Calculated properties

r2SCAN gives a P dopant on an O site (P_O) in rhombohedral zinc indium gallium oxide ZnInGaO4 (R3m, rhombohedral) (lattice site of multiplicity 3 and Wyckoff letter a, bonded to 3 Ga, bond lengths averaging 1.91 Å) a r_min(P–Ga), charge state q = -1 of 2.16 Å and a distance of the P atom from the lattice site, charge -1 of 0.32 Å.